Calculations on an aluminum atom occupying a gallium lattice site (Al_Ga) (site 3 of 4) in ordered GaP0.125As0.875 (P2, #3) (1 out of 16) with r2SCAN+D4 yield a substitution energy of -0.33 eV. Calculations on the W-Ru-Cu compound WRuCu2 (P4/mmm, #123) with hybrid DFT (HSE06) yield a bulk modulus of 232 GPa. Calculations on a (10-10) film of Hf2ZnC (about 8 Å thick (on the ordered crystal's own axes), with Sn for the outermost Zn) with hybrid DFT (HSE06) (remark: doubtful) yield a density of states within about 0.2 eV of the Fermi level of 0.311 states/eV per atom. Calculations on a copper atom occupying a gold lattice site (Cu_Au) in Pd-Au-Ga compound Pd2AuGa2 (P4/mbm, #127) (1 out of 6) with hybrid DFT (HSE06) yield a density of states within about 0.4 eV of the Fermi level of 0.231 states/eV per atom. Calculations on the uranium copper arsenide UCu2As2 (P-3m1, #164) with DFT-PBEsol yield a lattice constant a of 4.001 Å and a lattice constant c of 6.471 Å. Calculations on the (0001) facet of Ni-Zn-Al compound Ni2ZnAl2 (P-3m1, #164) (14.6 Å thin film) with DFT (LDA) (remark: doubtful: it includes the strain energy of another functional's geometry) yield a surface energy of 1.86 J/m2. With HSE12s+SOC, we obtain for the (001) facet of La-Pt-Pd compound La2PtPd2 (Immm, #71) (8.0 Å thin film) (remark: doubtful: it includes the strain energy of another functional's geometry) a surface energy of 1.37 J/m2. With DFT-PBEsol, we obtain for the (110) facet of Nb-Pt compound NbPt2 (I4/mmm, #139) (7.2 Å thin film) a calculated band gap of 0.00 eV.